Computed values

| Crystal | Space group | Functional | Result |
|---|---|---|---|
| melilite-type MnSr2Ge2O7 | - | r²SCAN+U | density 4.42 g/cm³; energy above competing phases -7 meV/atom |
| K4V2O7 | C2/m | r²SCAN | density 2.73 g/cm³; energy above competing phases -14 meV/atom; cohesive energy 4.98 eV/atom |
| ScB | Pm-3m | r²SCAN | density 3.55 g/cm³; energy above competing phases 664 meV/atom; cohesive energy 5.12 eV/atom; states at Fermi level 0.22 per eV per atom |
| OsInO4 | No. 18 | r²SCAN | density 8.73 g/cm³; cohesive energy 5.03 eV/atom |
| NaLiMnO2 | I212121 | GGA-PBEsol | density 3.42 g/cm³ |
| ordered LiIn0.5Ga0.5Sn | No. 115 | r²SCAN | density 5.13 g/cm³; cohesive energy 2.75 eV/atom; states at Fermi level 0.041 per eV per atom |
| Mo2LiO4 | No. 10 | r²SCAN+U | density 5.20 g/cm³; energy above competing phases 120 meV/atom |
| Mn2Na3O5 | No. 2 | r²SCAN+U | density 4.15 g/cm³; energy above competing phases 36 meV/atom |